DFT results

* CdMnBr4 [R-3m]: r2SCAN+U+rVV10 magnetic moment per atom 0.8 μB/atom
* Y6Fe2Al [Immm]: r²SCAN magnetic moment per atom 0.0 μB/atom
* MnInO$_{3}$ [P$\bar{1}$]: r2SCAN+U magnetic moment per atom 0.0 μB/atom
* LiCe$_{2}$O$_{2}$S$_{2}$ [C2/m]: r²SCAN magnetic moment per atom 0.1 μB/atom
* TiNb$_{3}$Cr$_{8}$ [P3m1]: r²SCAN magnetic moment per atom 0.0 μB/atom
* MnCoZn2 [I4/mmm]: r²SCAN magnetic moment per atom 0.0 μB/atom
* YAcNpO$_{6}$ [P$\bar{3}$1c]: r2SCAN+U magnetic moment per atom 0.1 μB/atom
* Y$_{4}$Sc$_{3}$Rh$_{2}$ [C2/m]: r²SCAN magnetic moment per atom 0.0 μB/atom